Simulation summary

1. Br<sub>5</sub>K<sub>2</sub>STa (I4mm): DFT-r2SCAN mean atomic volume 31.4 Å³ per atom